First-principles data

Task: estimate the PET-OMat-S (machine-learned potential) result for hexagonal MgPbSSe [P-6m2].
Answer: C44 18.68 GPa, polycrystalline Poisson's ratio ν (Hill average) 0.324, vL (polycrystal) 3.759 km/s, transverse sound velocity vt of the polycrystalline aggregate 1.918 km/s and Debye temperature derived from elastic moduli 221.9 K

Task: estimate the SevenNet-l3i5 (machine-learned potential) result for monoclinic lead selenide (Pb4Se3) [C2/m].
Answer: volume 31.3 Å^3/atom

Q: What does MS-PBEl give for Mn substituting for Ti in Tl2InTiCl6 [R-3] (1 in 4) (remark: doubtful: it includes the strain energy of another functional's geometry)?
A: The energy of substitution is 0.95 eV.

Task: estimate the GGA-PBEsol result for YH6Cu3O6Cl3 [P-3m1] (remark: not the ground state).
Answer: largest on-site spin moment 0.640 μB

Task: estimate the HSE06 result for the (110) wolframite-type FeMoO4 surface (d_slab = 10.7 Å) (remark: doubtful: the run may have ended in a false, metastable or unconverged electronic or spin state).
Answer: largest on-site spin moment 4.115 μB

Task: estimate the HSE06 result for the Ag_{Ni} defect in monoclinic Ca-Pt-Pd-Ni compound Ca3PtPd2Ni6 [C2/m] (1 out of 18) (remark: doubtful: it includes the strain energy of another functional's geometry).
Answer: energy of substitution 0.17 eV

Q: What does PET-OMat-S (machine-learned potential) give for monoclinic Ru-Ni compound Ru4Ni3 [C2/m]?
A: The volume is 12.6 Å^3/atom.

Task: estimate the r²SCAN result for a (11-20)-oriented surface of rhombohedral scandium oxide (ScO) [R-3m] (d_slab = 13.1 Å).
Answer: calculated band-gap energy 0.00 eV

Task: estimate the HSE06 result for a (100)-oriented surface of tetragonal magnesium cadmium mercury sulfide (MgCd2Hg2S5) [I-4m2] (d_slab = 6.2 Å).
Answer: calculated band-gap energy 2.13 eV

Q: What does SG4 give for the (110) surface of Ca3Zn2Ge4 [C2/m] (11.7 Å film)?
A: The density of states N(E) averaged over approximately EF ± 0.2 eV is 0.311 states/eV per atom.

Task: estimate the r²SCAN result for the (110) surface of MgAg8Sn2 [C2/m] (7.9 Å film).
Answer: mean nearest-neighbour (NN) spacing 2.817 Å, slab thickness between the outermost nuclei 7.038 Å and shortest interatomic distance 2.716 Å

Q: What does GGA-PBEsol give for the neutral Vac_{Ga} defect in monoclinic sodium gallium arsenide (NaGaAs) [C2/m] (36-atom supercell, elemental reference states)?
A: The formation enthalpy is 1.81 eV.

Q: What does GGA-PBEsol give for Y3NiSn5 [P31m]?
A: The density of states N(E) averaged over approximately EF ± 0.4 eV is 0.603 states/eV per atom.

Task: estimate the GGA-PBEsol result for a (010)-oriented surface of monoclinic indium gallium aluminum antimonide (InGa4AlSb6) [Cm] (d_slab = 6.5 Å).
Answer: IP 4.99 eV

Q: What does r²SCAN50 give for the Cr_{Mo} defect in hexagonal tungsten molybdenum telluride (W2MoTe6) [P-6m2] (1 out of 4)?
A: The calculated max. energy gap near EF is 1.582 eV and the calculated E_gap (HOMO-LUMO) is 1.582 eV.

Task: estimate the MACE-MPA-0 (machine-learned potential) result for triclinic CdSbAsO5 [P-1].
Answer: E_form -1.46 eV atom⁻¹

Task: estimate the r²SCAN result for the Re_{Mo} defect (12-fold site) in monoclinic Mo-Al compound Mo3Al8 [C2/m] (1 out of 9).
Answer: density of states N(E) averaged over approximately EF ± 0.4 eV 0.215 states/eV per atom

Q: What does HSE06 give for the Be_{Pd} defect in delta-Pd2Al3 (1 out of 18)?
A: The density of states N(E) averaged over approximately EF ± 0.4 eV is 0.196 states/eV per atom.

Task: estimate the PBEsol+DMFT result for Al substituting for Fe in FeGa5 [I4/mcm] (1 in 8).
Answer: maximum PM-phase persistent d-shell moment 0.746 μB and largest instantaneous d-shell magnetic moment 1.830 μB

Q: What does r²SCAN give for tetragonal Sr-Ag-In-Sn compound Sr2Ag3In4Sn [P-4m2]?
A: The density of states N(E) averaged over approximately EF ± 0.4 eV is 0.387 states/eV per atom.

Q: What does HSE12 give for the (100) surface of Mg3Pb4Se7 [C2/m] (8.3 Å film) (remark: doubtful: it includes the strain energy of another functional's geometry)?
A: The surface energy γ is 0.30 J/m^2.

Q: What does GGA-PBEsol give for MnCo2 [Cmcm] (remark: without LO-TO splitting)?
A: The maximum zone-center phonon frequency (no LO-TO splitting) is 334 cm^-1.

Task: estimate the EAM (force field) result for monoclinic Pd-Ag compound Pd2Ag5 [C2/c].
Answer: Voigt–Reuss–Hill shear modulus 35.49 GPa, isotropic Young's modulus in the Voigt–Reuss–Hill (VRH) scheme 96.28 GPa, polycrystalline Poisson's ratio ν (Hill average) 0.356, vL (polycrystal) 3.822 km/s, transverse sound velocity vt of the polycrystalline aggregate 1.805 km/s and Debye temperature derived from elastic moduli 238.1 K

Task: estimate the WC result for tetragonal Ru-Pb compound RuPb2 [P4_2/mnm].
Answer: volume 26.2 Å^3/atom

Task: estimate the PET-OMAD-S (machine-learned potential) result for the neutral Vac_{Y} defect (next to 3 Al, 1 Ga and 7 Y) in triclinic Y-Ga-Al compound Y8GaAl2 [P-1] (33-atom supercell, elemental reference states).
Answer: formation enthalpy 1.43 eV

Q: What does r²SCAN give for the (110) surface of Hf4Zr3Ti [Pmn21] (10.6 Å film)?
A: The mean nearest-neighbour (NN) spacing is 2.980 Å, the slab thickness between the outermost nuclei is 9.096 Å and the shortest interatomic distance is 2.866 Å.

Q: What does EAM (force field) give for trigonal Pt-Pd compound Pt7Pd2 [P-31m]?
A: The Voigt–Reuss–Hill shear modulus is 64.05 GPa, the isotropic Young's modulus in the Voigt–Reuss–Hill (VRH) scheme is 178.6 GPa, the C11 is 380.4 GPa, the C12 is 241.2 GPa, the C13 is 227.2 GPa and the C33 is 379.2 GPa.

Q: What does v2-sregTM give for a (001) thin film of Hf-Ag compound HfAg (thickness of about 13 Å, with substitution of the outermost Hf by Ti)?
A: The density of states N(E) averaged over approximately EF ± 0.2 eV is 0.598 states/eV per atom, the spin polarisation of the electronic states near the Fermi level is 22.01 % and the largest on-site spin moment is 1.082 μB.

Q: What does r²SCAN give for Ni15In4Sn [P4/mmm] (remark: doubtful)?
A: The C44 is 109.9 GPa and the polycrystalline Poisson's ratio ν (Hill average) is 0.307.

Q: What does r²SCAN give for hexagonal cadmium boride (CdB2) [P6/mmm]?
A: The density of states N(E) averaged over approximately EF ± 0.4 eV is 0.223 states/eV per atom.

Task: estimate the GGA-PBEsol result for cubic zinc gallium selenide (ZnGa2Se4) [Fd-3m].
Answer: vL (polycrystal) 4.319 km/s, transverse sound velocity vt of the polycrystalline aggregate 2.178 km/s and Debye temperature derived from elastic moduli 261.1 K

Q: What does r²SCAN give for the Ag_{Mn} defect in hexagonal Mn-Al compound Mn3Al10 [P6_3/mmc] (1 out of 6)?
A: The density of states N(E) averaged over approximately EF ± 0.4 eV is 0.373 states/eV per atom, the spin polarisation of the electronic states near the Fermi level is -14.82 %, the net spin magnetic moment per cell is 8.897 μB and the largest on-site spin moment is 2.240 μB.